DFT results

When the decomposition of surface-bound CH<sub>2</sub>C(CH)CH<sub>2</sub>O to surface-bound CH<sub>2</sub>C(C)CH<sub>2</sub>O and hydrogen adatom on Ru(10-15) is calculated with harmonic transition-state theory on RPBE//rev-vdW-DF2, the log10 of the forward rate constant in s⁻¹ at 200 °C is 13.0, the log10 of the forward rate constant in s⁻¹ at 300 °C is 13.1, the log10 of the forward rate constant in s⁻¹ at 400 °C is 13.1 and the log10 of the reverse rate coefficient in s⁻¹ per surface site at 300 °C, for unit coverages of the reacting species is 4.6.